bare Cu(111), surface Cu atom (bonded to H and 9 Cu, and to B of the adsorbate; 0.1 Å above the adsorbate-free surface's top heavy atom; one of 3 alike) beside intact adsorbed BH3, coverage 1.14 per nm²; r²SCAN+rVV10; bond distance R(Cu–H) 1.86 angstrom; length of the shortest copper–copper bond 2.50 angstrom; longest Cu–Cu bond length 2.59 angstrom; distance from surface Cu to the bonded B atom of the adsorbate 2.11 angstrom